Simulation summary

Compound; Case; Theory; Remark; Integrated spin magnetization in the atom's Voronoi volume [electrons]
diamond cubic Si; tantalum interstitial (Ta_i), charge +2, spin 3/2, about Td symmetry, nucleus: Si with 4 Si at 2.34 to 2.36 Å, 4.83 Å from the atom with the most spin, mean of 4 alike; PBEsol on HSE06 geometries; sensitive to the k-mesh; 0.026